Simulation summary

KTaO3 (space group Pm-3m), Rh on the Ta site, 1 of 8 replaced | r2SCAN meta-GGA | total magnetic moment per cell: 2 μ_B | maximum site-projected spin moment: 0.968 μ_B
Ga2Al4P3As3 (space group P3m1), Hg substituting for Al (site 4 of 4), 1 in 16 | r2SCAN meta-GGA (remark: doubtful: the moment doesn't fit the electron count, so bands are partly filled on this k-mesh) | total magnetic moment per cell: 0.556 μ_B | maximum site-projected spin moment: 0.086 μ_B
FeAg2CuO4 (space group P2/m), neutral missing Cu atom, supercell of 32 atoms | r2SCAN meta-GGA | total magnetic moment per cell: 6.983 μ_B | maximum site-projected spin moment: 1.836 μ_B
Hg2PCl2 (space group C2/m), Cu substituting for Hg (next to 1 Cl and 1 P), 1 in 12 | r²SCAN+D4 | total magnetic moment per cell: 1 μ_B | maximum site-projected spin moment: 0.495 μ_B
K2BaThS4 (space group P2/m), neutral missing Ba atom, supercell of 32 atoms | r²SCAN+rVV10 | total magnetic moment per cell: 2 μ_B | maximum site-projected spin moment: 0.290 μ_B
ordered FrCl0.25Br0.75 (space group Pm-3m), neutral missing Br atom, supercell of 32 atoms | r²SCAN+D3(BJ)-ATM | total magnetic moment per cell: 1 μ_B | maximum site-projected spin moment: 0.024 μ_B
FrIBrCl (space group R3m), neutral F interstitial, 32-atom cell | GGA-PBEsol | total magnetic moment per cell: 1 μ_B | maximum site-projected spin moment: 0.287 μ_B
LiNbTe2 (space group P63/mmc), Ti substituting for Nb, 1 in 8 | r²SCAN+D3(BJ)-ATM (remark: doubtful) | total magnetic moment per cell: 0.218 μ_B | maximum site-projected spin moment: 0.118 μ_B